[r2SCAN] CuSn8Ge15O48 [P1, triclinic]: D_calc = 4.98 g/cm^3, signed distance to the hull of all other phases (positive above) = 112 meV per atom, atomisation energy per atom = 4.79 eV/atom
[r2SCAN] K3BP2 [C2/c]: magnetic moment per atom = 0.0 Bohr magnetons per atom
[r2SCAN] Ni2ZrGe [P6_3/mmc, hexagonal] (remark: the magnetic order is undecided): magnetic moment per atom = 0.1 Bohr magnetons per atom
[r2SCAN] Na3SrMnN3 [P-31m, trigonal]: E_f = -0.4 eV/atom